{"formula": "cubic Ir₃Ba₂O₉ (100) surface", "sg": "I23", "xc": "DFT (r2SCAN)", "workfunction [eV]": 3.14}
{"formula": "sodium iodide (100) (Fm3̄m)/tin dioxide (100) (P4₂/mnm) junction", "xc": "r2SCAN+rVV10", "interfacial work of separation [J m⁻²]": 0.268, "shortest interfacial contact distance [Å]": 2.50, "interface dipole [eV]": -0.306}
{"formula": "silicon(110) (Fd3̄m)/magnesium fluoride (110) (P4₂/mnm) stack", "xc": "r2SCAN+rVV10 with HSE06 band edges", "ΔEv (Si relative to MgF₂) [eV]": 6.45, "ΔEc (Si relative to MgF₂) [eV]": -2.07}
{"formula": "titanium nitride (100) (Fm3̄m)/potassium selenide (110) (Fm3̄m) junction", "xc": "r2SCAN+rVV10", "shortest interfacial contact distance [Å]": 2.95, "interface dipole [eV]": 0.944}